Computed values

ScAlO₃ perovskite [No. 62], scandium vacancy / r2SCAN with HSE06 band edges / number of unpaired electrons in the -2 charge state: 1 / number of unpaired electrons in the -3 charge state: 0.00
CsCl-type ScCu, (110) surface plane, top layer ScCu, then ScCu / DFT-r2SCAN / surface energy: 1.41 J m⁻²
Ba1 Ir1 O6 Rh1 [No. 149], (10-10) surface plane, top layer a half layer of BaO₂, then Ir / DFT-r2SCAN / vacuum work function: 4.21 eV
Cs1 Li1 O4 S1 [No. 62], native lithium interstitial, growth conditions most conducive to defect formation / r2SCAN with HSE06 band edges (remark: further charges may be stable; The perfect crystal gains by a distortion that a defect or a carrier set off in another calculation, so it is probably unstable at 0 K, and these numbers are for the undistorted form) / defect formation energy at mid-gap: 0.66 eV
α-Al₂O₃, chlorine on the oxygen site next to zirconium on the aluminum site / DFT-HSE06 (remark: Cl_O–Zr_Al(-2) has rearranged away from the named sites; the host may rearrange around Cl_O–Zr_Al(-2); another spin is within 0.1 eV) / net spin magnetic moment ms at defect charge -2: 0 Bohr magnetons
Co1 S4 Ta1 [No. 31] / DFT-HSE06 / calculated band gap energy Eg of the free-standing monolayer: 0.62 eV
C₈H₁₀K₄O₁₃ [No. 5], (20-1) surface plane, top layer K, then KO, from the bulk band edges / DFT-HSE06 / valence band maximum below the vacuum level: 6.37 eV
rutile GeO₂ [No. 136], arsenic on the germanium site next to fluorine on the oxygen site / DFT-HSE06 / complex binding energy (energy cost of separating the pair) for Fermi energy at the valence band edge: -0.55 eV / complex binding energy (energy cost of separating the pair) for Fermi energy at mid-gap: -0.55 eV / complex binding energy (energy cost of separating the pair) for Fermi energy at the conduction band edge: 1.25 eV / complex binding energy (energy cost of separating the pair) for neutral defects: 1.51 eV
O3 Pd1 S1 [No. 12] / r2SCAN+rVV10 / formation energy: -0.91 eV/atom
1T-ZrSe₂ [No. 164], native selenium interstitial, growth conditions most conducive to defect formation / r2SCAN+rVV10 with HSE06 band edges (remark: further charges may be stable) / defect formation energy of the 0 charge state for EF at the valence band edge: 1.59 eV / defect formation energy of the -2 charge state for EF at the valence band edge: 4.46 eV
bixbyite In₂O₃, carbon on the oxygen site next to germanium on the indium site / DFT-HSE06 (remark: shallow levels aren't counted) / min. stable charge state: 3 e
BiInSe2 [C2/m], (100) surface, ending in half a plane of Bi over half a plane of Bi and 2 Se / r2SCAN+rVV10 / vacuum work function: 3.85 eV
Ba1 O6 Pd1 Te1 [No. 149], potassium on the barium site, equilibrated with the crystal's decomposition phases / r2SCAN with HSE06 band edges (remark: further charges may be stable) / defect formation energy at mid-gap: 0.78 eV
moncheite (PtTe₂), neutral platinum vacancy, μ_Pt at the Pt-rich limit / r2SCAN+rVV10 / formation energy without structural relaxation: 2.08 eV / total moment difference (final − initial): 0.0 Bohr magnetons
Ga1 V7 [No. 139], (001) surface plane, top layer VGa, then 2 V / DFT-r2SCAN / vacuum work function: 3.62 eV
cotunnite-type CaH₂ [No. 62], lithium on the calcium site, growth conditions most conducive to defect formation / r2SCAN with HSE06 band edges / defect formation energy of the +1 charge state for EF at the valence band edge: 0.63 eV / defect formation energy of the -1 charge state for EF at the valence band edge: 3.83 eV
Ca1 O6 Ru1 Sr1 Y1 [No. 7], (011) surface plane, top layer a half layer of Y, then CaO, from the bulk band edges / DFT-HSE06 / E_vac − E_CBM: 1.42 eV
β-Si₃N₄, iridium on the silicon site / r2SCAN with HSE06 band edges / emission linewidth at 300 K for hole capture by the -1 charge state: 0.63 eV
Ni7 Pt1 [No. 225], (110) surface plane, top layer a half layer of Ni, then Ni₃Pt / DFT-r2SCAN / vacuum work function: 4.58 eV
Cu2 Fe1 S4 Sn1 [No. 111], (110) surface plane, top layer S, then 2 Cu / DFT-r2SCAN / vacuum work function: 5.47 eV
BaₓSr₁₋ₓS₃ (x = 0.233) [No. 113], chemically disordered alloy / DFT-HSE06 / calculated band gap: 2.55 eV
As1 F12 Li1 Xe3 [No. 4] / r2SCAN+rVV10 / formation energy: -1.59 eV/atom
monoclinic NaSbS₂, antisite antimony on the sulfur sublattice, growth conditions most conducive to defect formation / r2SCAN with HSE06 band edges / defect formation energy of the +3 charge state for EF at the valence band edge: 1.23 eV / defect formation energy of the +2 charge state for EF at the valence band edge: 1.59 eV / defect formation energy of the 0 charge state for EF at the valence band edge: 1.92 eV / defect formation energy of the -1 charge state for EF at the valence band edge: 2.19 eV
γ-CoV2O6 [P-1], (100) surface, ending in 2 O over O, 2 V and 2 O / r2SCAN+U / occupied surface-state level above the bulk VBM: 0.12 eV / mean of the two principal surface stresses (tension positive): 0.5 N/m